| crystal | space group | theory | remark | incompressibility [GPa] |
|---|---|---|---|---|
| ordered CsLiSe$_{0.5}$Te$_{0.5}$ | P4mm | SevenNet-0 (machine-learned potential) | - | 17 |
| ordered Ga$_{0.2}$Al$_{0.8}$N | R3m | PET-OMat-S (machine-learned potential) | - | 186 |
| ordered AlP$_{0.25}$As$_{0.25}$Sb$_{0.5}$ | R3m | PET-OMat-S+D3(BJ) (machine-learned potential) | - | 63 |
| WAlSe$_{4}$ (tungsten aluminum selenide) | C2/m | DFT-PBEsol | - | 64 |
| Sn$_{3}$Si$_{6}$C | Imm2 | DFT-r2SCAN | - | 82 |
| RbSnInF$_{6}$ (rubidium tin indium fluoride) | P1 | DFT-PBEsol | - | 14 |
| BaIrNiZn | R3m | MACE-MPA-0 (machine-learned potential) | - | 70 |
| CsNa$_{2}$H$_{3}$ (cesium sodium hydride) | Immm | DFT (LDA) | - | 20 |
| RbMg$_{4}$P$_{2}$Sb | P4/mmm | DFT-PBEsol | - | 26 |
| MgPbS2 | P63mc | rVV10 | - | 42 |
| BaSrScAsO$_{6}$ | F-43m | MACE-MPA-0 (machine-learned potential) | - | 150 |
| Rb$_{2}$TlKH$_{4}$ (rubidium thallium potassium hydride) | Cmmm | PET-OMAD-S (machine-learned potential) | - | 16 |
| Y$_{2}$Pt$_{2}$In intermetallic | Immm | PET-OMat-S (machine-learned potential) | - | 102 |
| IrGa$_{2}$ intermetallic | Immm | DFT-HSE06 | - | 151 |
| HfFe$_{4}$Pd intermetallic | F-43m | DFT-HSE06 | - | 146 |
| Zr$_{3}$Nb$_{3}$N$_{4}$ (zirconium niobium nitride) | R32 | PET-OMAD-S (machine-learned potential) | - | 213 |
| Ti6ZnTe2 | P-62m | DFT-PBEsol | - | 124 |
| VWMo$_{2}$Si$_{8}$ (vanadium tungsten molybdenum silicide) | Pmmm | PET-OMat-S (machine-learned potential) | - | 198 |
| ordered Hf$_{0.5}$Zr$_{0.5}$B$_{2}$ | P6/mmm | DFT-HSE06 | - | 257 |
| ordered Cs$_{2}$Se$_{0.5}$Te$_{0.5}$ | P4/mmm | DFT-PBEsol | - | 12 |
| NbMo$_{3}$CN | Imm2 | SevenNet-0 (machine-learned potential) | - | 253 |
| Ag$_{10}$PtAu intermetallic | Fmmm | EAM (force field) | - | 108 |
| WNi3Zn2 | P4/mmm | DFT-HSE06 | - | 185 |
| Na$_{2}$SiN$_{2}$ | C2/m | DFT-PBEsol | doubtful: it relaxed to a cell whose proportions differ from the given one's by over 8% | 42 |
| Mn2GaB6 | R-3m | PET-OMat-S (machine-learned potential) | - | 195 |
| Y$_{3}$Zn$_{2}$Al intermetallic | P4/mmm | DFT-PBEsol | - | 68 |
| CsRbSe | P42/mmc | DFT-r2SCAN | - | 14 |
| Ca$_{3}$In$_{2}$As$_{4}$ (calcium indium arsenide) | C2/m | DFT-PBEsol | - | 35 |
| LiZrIrSn intermetallic | F-43m | AM05 | - | 152 |
| In$_{3}$B$_{2}$As$_{4}$Sb | R3m | PET-MAD-S 1.6 (machine-learned potential) | - | 64 |
| Mg$_{3}$Zn$_{3}$S$_{2}$Se$_{4}$ | Cm | DFT-PBEsol | - | 59 |
| WRhAl intermetallic | P3$_{1}$12 | SevenNet-l3i5 (machine-learned potential) | - | 223 |